According to HSE06, hexagonal lanthanum oxide [P-3m1] has an electron effective mass of 1.02 m₀.
At the r²SCAN level, AgNaBeSiSe<sub>4</sub> [I-4] shows an electron effective mass of 0.19 m₀.
According to GGA-PBEsol, Cd3Zn2SeTe4 [R3m] has an electron effective mass of 0.06 m₀.
According to r²SCAN, InZnRbAs<sub>2</sub> [C2/m] has an electron effective mass of 0.13 m₀.
According to HSE06, CsHSe [R3m] has an electron effective mass of 0.34 m₀.
At the GGA-PBEsol level, HfAgLiBa<sub>2</sub>S<sub>5</sub> [P-1] shows an electron effective mass of 0.49 m₀.
At the r²SCAN level, BaBF5 [Pmn21] shows an electron effective mass of 0.59 m₀.
At the HSE06+D3(BJ) level, a free-standing 2D crystal of Sn<sub>2</sub>Ti<sub>2</sub>ZrS<sub>10</sub> [C2/m] (2 layers) shows an electron effective mass of 0.47 m₀.
At the HSE06+D3(BJ) level, GdSI [Pmmn] (remark: doubtful) shows an electron effective mass of 0.70 m₀.
At the r²SCAN level, Al<sub>7</sub>GaSb<sub>7</sub>As [Pmm2] shows an electron effective mass of 0.12 m₀.
According to r2SCAN+rVV10, CrLaF<sub>6</sub> [Fm-3m] (remark: doubtful) has an electron effective mass of 1.95 m₀.
According to HSE06, Rb2TeSeS4 [P1, No. 1] has an electron effective mass of 0.90 m₀.
According to mTASK, silver antimony sulfide [P2/c] has an electron effective mass of 0.39 m₀.
According to LDA, HfZr4PtS12 [C2/m] has an electron effective mass of 0.70 m₀.
At the r2SCAN+D3(BJ)-ATM level, gallium vanadate [C2/m] (remark: doubtful) shows an electron effective mass of 1.90 m₀.
According to r²SCAN, SnMg<sub>2</sub>Ge<sub>2</sub>O<sub>8</sub> [C2/m] has an electron effective mass of 0.33 m₀.